First-principles data

Q: What does transition-state theory on r²SCAN+rVV10 give for the reaction [S]* + HfCp2Me2 → Me* + [S]Hf(C5H5)2Me* (HfCp2Me2 = bis(cyclopentadienyl)dimethylhafnium) at a full inhibitor layer of butanethiol (bound by BuSH → C4H9* + S* + ½ H2; 2.7 per nm²) on clean W(110) (1.48 nm² slab cell, gas phase at 10 Pa) (remark: not checked against measurements; from a constrained structure, not a true saddle; with estimated vibrations)?
A: The Arrhenius activation energy of the reaction from the adsorbed state (250 °C) is 1.53 eV, the log10 of the prefactor of the reaction from the adsorbed state in s⁻¹ (250 °C) is 10.0, the log10 of the rate constant of the reaction from the adsorbed state in s⁻¹ (250 °C) is -4.8, the log10 of the reverse rate constant in s⁻¹ (250 °C) is 10.5 and the log10 of the forward rate per site in s⁻¹, ignoring the reverse reaction (250 °C) is -12.1.

Q: What does transition-state theory on optB88-vdW//r²SCAN+rVV10 give for the reaction Mo(CO)3(cht·H)* + H2 → MoH(CO)3* + cht·H2 on amorphous SiO2 with 4.1 OH per nm², carrying the product of O-H* + Mo(cht)(CO)3 → O-Mo(CO)3(cht·H)* (1.45 nm² slab cell, gas phase at 10 Pa) (remark: not checked against measurements; one patch of a glass that a learned potential made; the slab has a lower form)?
A: The Arrhenius activation energy of the reaction from the adsorbed state (250 °C) is 1.15 eV, the log10 of the rate constant of the reaction from the adsorbed state in s⁻¹ (250 °C) is -0.7, the log10 of the reverse rate constant in s⁻¹ (250 °C) is 5.8, the Arrhenius activation energy of desorption of the gaseous product (250 °C) is 1.16 eV, the log10 of the rate constant of desorption of the gaseous product in s⁻¹ (250 °C) is 7.4 and the log10 of the reaction probability per collision (250 °C) is -13.1.

Q: What does transition-state theory on r²SCAN+rVV10 give for the reaction HfCp(NMe2)3 → C11H22HfN3* + H* (by C-H scission; HfCp(NMe2)3 = (cyclopentadienyl)tris(dimethylamido)hafnium) at a full inhibitor layer of diethyl sulfide (bound by Et2S → C4H9S* + ½ H2; 2.7 per nm²), less one molecule per cell, on clean Cu(111) (1.48 nm² slab cell, gas phase at 10 Pa) (remark: not checked against measurements; an unconfirmed saddle; with estimated vibrations)?
A: The Arrhenius activation energy of the reaction from the adsorbed state (250 °C) is 0.69 eV, the log10 of the prefactor of the reaction from the adsorbed state in s⁻¹ (250 °C) is 12.7, the log10 of the rate constant of the reaction from the adsorbed state in s⁻¹ (250 °C) is 6.1, the log10 of the reverse rate constant in s⁻¹ (250 °C) is 10.3 and the log10 of the reaction probability per collision (250 °C) is -4.6.

Q: What does transition-state theory on r²SCAN+rVV10 give for the reaction O-H* + Hf(NMe2)4 → O-Hf(NMe2)3* + HNMe2 (Hf(NMe2)4 = tetrakis(dimethylamido)hafnium) at a full inhibitor layer of pyrrole (bound by pyrrole + OH* → C4H4N* + H2O; 3.3 per nm²) on amorphous HfO2 with 6.7 OH/nm² (1.19 nm² slab cell, gas phase at 10 Pa) (remark: not checked against measurements; an unconfirmed saddle; one patch of a glass that a learned potential made; with estimated vibrations)?
A: The Arrhenius activation energy of the reaction from the adsorbed state (250 °C) is 0.93 eV, the log10 of the prefactor of the reaction from the adsorbed state in s⁻¹ (250 °C) is 7.7, the log10 of the rate constant of the reaction from the adsorbed state in s⁻¹ (250 °C) is -1.2, the log10 of the reverse rate constant in s⁻¹ (250 °C) is 10.8 and the log10 of the reaction probability per collision (250 °C) is -12.0.

Q: What does transition-state theory on r²SCAN+rVV10 give for the reaction Ru(tmm)(CO)3 → Ru(tmm)(CO)2* + CO (Ru(tmm)(CO)3 = tricarbonyl(trimethylenemethane)ruthenium) at a full inhibitor layer of bis(dimethylamino)dimethylsilane (bound by SiMe2(NMe2)2 + H* → SiC4H12N* + C2H7N; 2.0 per nm²), less one molecule per cell, on beta-Si3N4 (0001) with 6.0 OH and 6.0 NH groups per nm² (1.50 nm² slab cell, gas phase at 10 Pa) (remark: not checked against measurements; the reference layer relaxed to a lower form; the slab has a lower form; with estimated vibrations)?
A: The Arrhenius activation energy of the reaction from the adsorbed state (250 °C) is 1.66 eV, the log10 of the prefactor of the reaction from the adsorbed state in s⁻¹ (250 °C) is 13.7, the log10 of the rate constant of the reaction from the adsorbed state in s⁻¹ (250 °C) is -2.4, the log10 of the reverse rate constant in s⁻¹ (250 °C) is 10.3 and the log10 of the reaction probability per collision (250 °C) is -14.3.

Q: What does transition-state theory on rev-vdW-DF2//r²SCAN+rVV10 give for the reaction MoCl5 → MoCl4* + Cl* at a full inhibitor layer of ethanol (bound by EtOH → C2H5O* + ½ H2; 4.2 per nm²), less one molecule per cell, on clean Pt(111) (1.67 nm² slab cell, gas phase at 10 Pa) (remark: not checked against measurements; from a constrained structure, not a true saddle; the inhibitors move aside, over an unknown barrier; with estimated vibrations)?
A: The Arrhenius activation energy of the reaction from the adsorbed state (400 °C) is 0.51 eV, the log10 of the rate constant of the reaction from the adsorbed state in s⁻¹ (400 °C) is 9.4, the log10 of the reverse rate constant in s⁻¹ (400 °C) is 9.6 and the log10 of the forward rate per site in s⁻¹, ignoring the reverse reaction (400 °C) is 3.7.

Task: estimate the transition-state theory on r²SCAN+rVV10 result for the reaction HfCp(NMe2)3 → C11H22HfN3* + H* (by C-H scission; HfCp(NMe2)3 = (cyclopentadienyl)tris(dimethylamido)hafnium) at a full inhibitor layer of C6H6 (bound by C6H6 → C6H6*; 2.5 per nm²) on clean Ru(0001) (1.57 nm² slab cell, gas phase at 10 Pa) (remark: not checked against measurements; the inhibitors move aside, over an unknown barrier; with estimated vibrations).
Answer: Arrhenius activation energy of the reaction from the adsorbed state (250 °C) 1.60 eV, log10 of the prefactor of the reaction from the adsorbed state in s⁻¹ (250 °C) 8.4, log10 of the rate constant of the reaction from the adsorbed state in s⁻¹ (250 °C) -7.1 and log10 of the reaction probability per collision (250 °C) -19.3

Q: What does transition-state theory on optB88-vdW//r²SCAN+rVV10 give for the reaction PhCOOH → C7H5O2* + H* (by O-H scission; PhCOOH = benzoic acid) on clean Mo(110) (1.12 nm² slab cell, gas phase at 10 Pa) (remark: r2SCAN+rVV10 missed its lab check on sticking probabilities)?
A: The Arrhenius activation energy of the reaction from the adsorbed state (250 °C) is 0.48 eV, the log10 of the rate constant of the reaction from the adsorbed state in s⁻¹ (250 °C) is 8.3, the log10 of the reverse rate constant in s⁻¹ (250 °C) is -1.1 and the log10 of the reaction probability per collision (250 °C) is 0.0.